First-principles data

formula	space group	method	B_0 [GPa]
Mo2NdSiC	Cmcm, No. 63	PBE	166
Pt3Tl2SeS3	Pm, No. 6	r2SCAN+rVV10	81
vanadium(III) oxyfluoride	P4_2/m, No. 84	PBE	144
tetragonal Heusler SnFeRh2	-	r2SCAN	200